## amorphous HfO₂ surface bearing 6.7 OH groups per nm², tetrakis(dimethylamido)hafnium adsorbed on a full inhibitor layer of (dimethylamino)dimethyl(3,3,3-trifluoropropyl)silane (bound by SiMe2(C2H4CF3)(NMe2) + H* → SiC5H10F3* + C2H7N; 1.7 per nm²), 1.19 nm² periodic slab, gas held at 10 Pa
transition-state theory on ωB97M-V//r²SCAN+rVV10 results
remark: not checked against measurements; one patch of a glass that a learned potential made; with estimated vibrations
log10 of the equilibrium fractional coverage by the intact molecule at 250 °C, ignoring reactions: -7.4

## pristine TiN(100), tris(methylcyclopentadienyl)yttrium adsorbed on a full inhibitor layer of butanethiol (bound by BuSH → C4H9S* + ½ H2; 5.6 per nm²), less one molecule per cell,, 1.78 nm² periodic slab, gas held at 10 Pa
transition-state theory on r²SCAN+rVV10 results
remark: not checked against measurements; its electronic state is in doubt; the reference layer relaxed to a lower form; with estimated vibrations
log10 of the equilibrium fractional coverage by the intact molecule at 250 °C, ignoring reactions: -8.8

## pristine Ru(0001), bis(acetylacetonato)dicarbonylruthenium adsorbed on a full inhibitor layer of bis(dimethylamino)dimethylsilane (bound by SiMe2(NMe2)2 → SiC6H17N2* + ½ H2; 1.9 per nm²), less one molecule per cell,, 1.57 nm² periodic slab, gas held at 10 Pa
transition-state theory on r²SCAN+rVV10 results
remark: not checked against measurements; with estimated vibrations
log10 of the equilibrium fractional coverage by the intact molecule at 250 °C, ignoring reactions: 0.0

## NH₂/H-terminated Si(100)-(2×1) (one of each per dimer, all NH₂ on the same side of the dimer row), tetrakis(ethylmethylamido)hafnium adsorbed, 1.18 nm² periodic slab, gas held at 10 Pa
transition-state theory on optB88-vdW//r²SCAN+rVV10 results
remark: not checked against measurements; crowded by its periodic images
log10 of the equilibrium fractional coverage by the intact molecule at 250 °C, ignoring reactions: -6.5

## NH₂/NH-terminated amorphous Si₃N₄ (4.3 NH₂/nm², 4.3 NH/nm²), tetrakis(dimethylamido)hafnium adsorbed on a full inhibitor layer of 1,2-ethanedithiol (bound by ethanedithiol + NH2* → C2H5S2* + NH3; 3.4 per nm²), 1.16 nm² periodic slab, gas held at 10 Pa
transition-state theory on optB88-vdW//r²SCAN+rVV10 results
remark: not checked against measurements; one patch of a glass that a learned potential made; the reference layer relaxed to a lower form; the slab has a lower form; with estimated vibrations
log10 of the equilibrium fractional coverage by the intact molecule at 250 °C, ignoring reactions: -6.4

## bare Ir(111), bis(ethylcyclopentadienyl)ruthenium adsorbed on a full inhibitor layer of (dimethylamino)trimethylsilane (bound by SiMe3(NMe2) → SiC5H14N* + ½ H2; 1.9 per nm²), 1.59 nm² cell, gas at 10 Pa
transition-state theory on rev-vdW-DF2//r²SCAN+rVV10 results
remark: not checked against measurements; with estimated vibrations
log10 of the equilibrium fractional coverage by the intact molecule at 250 °C, ignoring reactions: -7.9

## pristine Co(0001), tricarbonyl(trimethylenemethane)ruthenium adsorbed on a full inhibitor layer of butylphosphonic acid (bound by BuPO3H2 → PC4H10O3* + ½ H2; 5.4 per nm²), 1.47 nm² periodic slab, gas held at 10 Pa
transition-state theory on r²SCAN+rVV10 results
remark: not checked against measurements; with estimated vibrations
log10 of the equilibrium fractional coverage by the intact molecule at 250 °C, ignoring reactions: -11.2

## pristine W(110), bis(cyclopentadienyl)dimethylhafnium adsorbed on a full inhibitor layer of aniline (bound by aniline → C6H6N* + ½ H2; 2.7 per nm²), 1.48 nm² periodic slab, gas held at 10 Pa
transition-state theory on optB88-vdW//r²SCAN+rVV10 results
remark: not checked against measurements; its electronic state is in doubt; with estimated vibrations
log10 of the equilibrium fractional coverage by the intact molecule at 250 °C, ignoring reactions: -5.5

## H/Ge(100)-(2×1) at one H per dimer atom, HfCl4 adsorbed, 1.28 nm² periodic slab, gas held at 10 Pa
transition-state theory on ωB97M-V//r²SCAN+rVV10 results
remark: not checked against measurements
log10 of the equilibrium fractional coverage by the intact molecule at 250 °C, ignoring reactions: -6.7

## bare Cu(111), tris(tert-butoxy)(hydroxy)silane adsorbed on a full inhibitor layer of butanethiol (bound by BuSH → C4H9S* + ½ H2; 6.1 per nm²), less one molecule per cell,, 1.48 nm² cell, gas at 10 Pa
transition-state theory on rev-vdW-DF2//r²SCAN+rVV10 results
remark: not checked against measurements; with estimated vibrations
log10 of the equilibrium fractional coverage by the intact molecule at 250 °C, ignoring reactions: -11.2

## distorted cubic TaN(100), bare, MoOF4 adsorbed, 1.54 nm² periodic slab, gas held at 10 Pa
transition-state theory on optB88-vdW//r²SCAN+rVV10 results
remark: not checked against measurements; a structure isn't fully relaxed; its electronic state is in doubt; the ideal slab's distortion is peculiar to this cell
log10 of the equilibrium fractional coverage by the intact molecule at 250 °C, ignoring reactions: 0.0

## amorphous Al₂O₃ surface bearing 7.2 OH groups per nm², (cyclopentadienyl)indium adsorbed on a full inhibitor layer of (dimethylamino)trimethylsilane (bound by SiMe3(NMe2) + H* → SiC3H9* + C2H7N; 2.7 per nm²), less one molecule per cell,, 1.11 nm² periodic slab, gas held at 10 Pa
transition-state theory on HSE06-D3(BJ)//r²SCAN+rVV10 results
remark: not checked against measurements; one patch of a glass that a learned potential made; the slab has a lower form; with estimated vibrations
log10 of the equilibrium fractional coverage by the intact molecule at 250 °C, ignoring reactions: -3.4

## amorphous MoO3 with 4.1 OH per nm² (a model of molybdenum's native oxide), carrying the product of O-H* + Ru(EtCp)2 → O-Ru(EtCp)* + EtCpH, H2 adsorbed, 1.46 nm² periodic slab, gas held at 10 Pa
transition-state theory on optB88-vdW//r²SCAN+rVV10 results
remark: not checked against measurements; one patch of a glass that a learned potential made; the reference surface relaxed to a lower form
log10 of the equilibrium fractional coverage by the intact molecule at 250 °C, ignoring reactions: -6.9

## native oxide of Co metal (wurtzite CoO(0001) model, 5.7 bridging OH groups per nm²), tetrakis(dimethylamido)hafnium adsorbed on a full inhibitor layer of 3-hexyne (bound by hexyne + H* → C6H11*; 2.8 per nm²), 1.40 nm² periodic slab, gas held at 10 Pa
transition-state theory on HSE06-D3(BJ)//r²SCAN+rVV10 results
remark: not checked against measurements; with estimated vibrations
log10 of the equilibrium fractional coverage by the intact molecule at 250 °C, ignoring reactions: -10.3

## amorphous WO3 with 4.1 OH per nm² (a model of tungsten's native oxide), carrying the product of O-H* + MoCp2H2 → O-MoH2(C5H5)* + CpH, H2 adsorbed, 1.46 nm² cell, gas at 10 Pa
transition-state theory on r²SCAN+rVV10 results
remark: not checked against measurements; one patch of a glass that a learned potential made
log10 of the equilibrium fractional coverage by the intact molecule at 250 °C, ignoring reactions: -8.1

## amorphous TiO₂ with an OH density of 4.1 nm⁻² and an adsorbed O-Ru(cymene)(chd·H)* left by O-H* + Ru(cymene)(chd), H2 adsorbed, 1.46 nm² periodic slab, gas held at 10 Pa
transition-state theory on HSE06-D3(BJ)//r²SCAN+rVV10 results
remark: not checked against measurements; one patch of a glass that a learned potential made
log10 of the equilibrium fractional coverage by the intact molecule at 250 °C, ignoring reactions: -7.6

## hydroxylated (0001) surface of wurtzite ZnO with 5.6 bridging OH groups per nm², MoCl5 adsorbed on a full inhibitor layer of aniline (bound by aniline + OH* → C6H6N* + H2O; 4.9 per nm²), less one molecule per cell,, 1.44 nm² periodic slab, gas held at 10 Pa
transition-state theory on r²SCAN+rVV10 results
remark: not checked against measurements; the adsorbed precursor is ionized, so this holds only at about one per cell; the polar slab has an unscreened field; with estimated vibrations
log10 of the equilibrium fractional coverage by the intact molecule at 400 °C, ignoring reactions: -6.3

## amorphous SiO₂ surface bearing 4.1 OH groups per nm², HfCl4 adsorbed on a full inhibitor layer of phenylphosphonic acid (bound by PhPO3H2 + OH* → PC6H6O3* + H2O; 3.4 per nm²), 1.45 nm² periodic slab, gas held at 10 Pa
transition-state theory on optB88-vdW//r²SCAN+rVV10 results
remark: not checked against measurements; one patch of a glass that a learned potential made; the slab has a lower form; with estimated vibrations
log10 of the equilibrium fractional coverage by the intact molecule at 250 °C, ignoring reactions: -0.1

## pristine Mo(110), tris(tert-butoxy)(hydroxy)silane adsorbed on a full inhibitor layer of butanethiol (bound by BuSH → C4H9S* + ½ H2; 5.9 per nm²), 1.54 nm² periodic slab, gas held at 10 Pa
transition-state theory on rev-vdW-DF2//r²SCAN+rVV10 results
remark: not checked against measurements; with estimated vibrations
log10 of the equilibrium fractional coverage by the intact molecule at 250 °C, ignoring reactions: -11.2

## hydroxylated monoclinic ZrO2(-111), with 4.5 bridging OH per nm², (1,3-cyclohexadiene)(p-cymene)ruthenium adsorbed, 1.33 nm² cell, gas at 10 Pa
transition-state theory on optB88-vdW//r²SCAN+rVV10 results
remark: not checked against measurements
log10 of the equilibrium fractional coverage by the intact molecule at 250 °C, ignoring reactions: -3.3

## pristine NiAl(110), MoF6 adsorbed, 0.92 nm² periodic slab, gas held at 10 Pa
transition-state theory on optB88-vdW//r²SCAN+rVV10 results
remark: not checked against measurements; the adsorbed molecule has a nearly broken bond
log10 of the equilibrium fractional coverage by the intact molecule at 250 °C, ignoring reactions: 0.0